ZnWO4 [P2/c], +2% uniaxial strain along [010], other dimensions held
functional: DD-RSH-CAM
calculated band gap: 5.69 eV

NbBiSr2O6 [R-3], lattice parameters set to Ba2BiNbO6 values
functional: MN12-SX
calculated band gap: 3.48 eV

Sn3NiCo2 [C2/m]
functional: PBEsol
calculated band gap: 0.00 eV

Bi2Hf [P4/nmm]
functional: HSE06
calculated band gap: 0.00 eV